Calculated properties

Compound  Space group  Functional  Result  lab value
InOF  Fddd  DFT-r2SCAN  density ρ 6.57 g/cm3; energy relative to the most stable decomposition products -23 meV per atom; cohesive energy 4.34 eV/atom  density 6.6 g/cm³
RhIn15Ge16Te48  P312  r2SCAN+rVV10  density ρ 5.98 g/cm3; energy relative to the most stable decomposition products 4 meV per atom; cohesive energy 3.15 eV/atom  -
Cu3RbS2  P-3m1  r2SCAN+rVV10  density ρ 3.94 g/cm3; energy relative to the most stable decomposition products 20 meV per atom; cohesive energy 3.80 eV/atom  -
Ta7HfMg4N12  P-31m  DFT-r2SCAN  density ρ 11.44 g/cm3; energy relative to the most stable decomposition products -13 meV per atom; cohesive energy 6.73 eV/atom; DOS at the Fermi level 0.13 per eV per atom  -